Calculated properties

(110)-oriented Cu₅Al₄ surface (I4/mmm), 5.6 Å thin film by PBEsol (remark: doubtful: the k-mesh, or the interpolation on it, may be too coarse) → work function 4.4 eV
(10-10)-oriented Hf₂Ni₄ZnAl surface (P-3m1), 10.5 Å thin film by HSE06 (remark: doubtful: it includes the strain energy of another functional's geometry) → surface energy 2.4 J/m²